Calculated properties

r2SCAN with HSE06 band edges gives the Zr_Be defect in bromellite (BeO) (dopant-favourable growth limit, (Δμ_Zr, Δμ_Be) = (-0.15, -0.28) eV with respect to the elements) (remark: not converged with the cell's size; not checked against measurements) a defect formation energy ΔHD,q (q = +1, EF = EV) of 0.78 eV, a defect formation energy ΔHD,q (q = 0, EF = EV) of 7.20 eV, a defect formation energy ΔHD,q (q = -1, EF = EV) of 15.50 eV, a defect formation energy ΔHD,q (q = -2, EF = EV) of 24.00 eV and a defect formation energy ΔHD,q (q = -3, EF = EV) of 32.94 eV.
r2SCAN with HSE06 band edges gives the Bi_Ti defect in rutile TiO2 (dopant-favourable growth limit, (Δμ_Bi, Δμ_Ti) = (-1.87, -7.76) eV with respect to the elements) (remark: not checked against measurements) a defect formation energy ΔHD,q (q = +1, EF = EV) of 0.09 eV, a defect formation energy ΔHD,q (q = 0, EF = EV) of 2.11 eV, a defect formation energy ΔHD,q (q = -1, EF = EV) of 3.72 eV and a defect formation energy E^f for a mid-gap Fermi level of 1.78 eV.
HSE06 predicts that the Fe_i defect in GaAl7N8 in No. 8 (ordered alloy, chemical potentials referenced to the elemental phases) (remark: a lower state may be missing; a hybrid suits this metal reservoir poorly; not checked against measurements) has a defect formation energy ΔHD,q (q = -2, EF = EV) of 16.88 eV.
r2SCAN+rVV10 with HSE06 band edges gives the H_As defect in cubic InAs in No. 216 (dopant-favourable growth limit, (Δμ_H, Δμ_As) = (-0.71, -0.72) eV with respect to the elements) (remark: not checked against measurements) a defect formation energy ΔHD,q (q = 0, EF = EV) of 2.67 eV and a defect formation energy ΔHD,q (q = -1, EF = EV) of 3.62 eV.